DFT results

HSE06 hybrid DFT run on Mn2CrC (space group Cmcm) finished: DOS within ~0.4 eV of E_F = 0.592 states/eV per atom
DFT-LDA run on IrRuMgGe (space group F-43m), (110)-oriented surface, t_film = 4.3 Å finished: vacuum work function = 4.2 eV
r2SCAN+rVV10 run on Co2LaSrO5 (space group P4/mmm) finished: magnetic moment per atom = 0.6 μB per atom
PET-MAD-S 1.6 (machine-learned potential) run on NbSe2 (space group P63/mmc), P_Se center (site 2 of 2), 1 out of 32 (remark: doubtful: it includes the strain energy of another functional's geometry) finished: ΔE_sub = 1.1 eV